Within r²SCAN, the (10-10) surface of UPtAl in P-62m (ending in U over Pt) is found to have a tensile surface stress averaged over directions of 1.5 N/m. The (10-1) facet of luberoite (Pt₅Se₄) (outermost layer Se, subsurface Pt, Se and Pt) was studied in r²SCAN, where its tensile surface stress averaged over directions equals 1.1 N/m. Within r²SCAN, a (10-12)-oriented trigonal Cu₂ZrP₂ surface in #164 (outermost layer P, subsurface Cu) is found to have a tensile surface stress averaged over directions of -0.4 N/m. a (100)-oriented monoclinic MnHP₂O₇ surface in #14 (outermost layer Mn, subsurface a half layer of O, a half layer of O and PO) was studied in r2SCAN+U, where its tensile surface stress averaged over directions equals -0.4 N/m. a (010)-oriented monoclinic Fe₃Sr₈N₈ surface in #12 (outermost layer Fe3Sr8N8, subsurface Fe3Sr8N8) was studied in r²SCAN, where its tensile surface stress averaged over directions equals 1.1 N/m. Within r²SCAN, a (101)-oriented tetragonal Cu₂SmGe₂ surface in #139 (outermost layer a half layer of Sm, subsurface Cu) is found to have a tensile surface stress averaged over directions of 0.8 N/m. a (100)-oriented monoclinic Ni₃Ca₂Ba₂C₅ surface in #12 (outermost layer Ca, subsurface C) was studied in r²SCAN, where its tensile surface stress averaged over directions equals 1.1 N/m. a (001)-oriented monoclinic NbCuO₃ surface in #12 (outermost layer a half layer of Cu, subsurface O) was studied in r²SCAN, where its tensile surface stress averaged over directions equals 1.0 N/m.